Computed values

Q: What does HSE03 give for AlIn3O6 (R3) (+1.6% biaxial strain in the (0001) plane)?
A: The theoretical smallest direct gap is 2.821 eV.

Q: What does revPBE+U give for rhombohedral PbCdSTe (R3m)?
A: The theoretical smallest direct gap is 0.963 eV.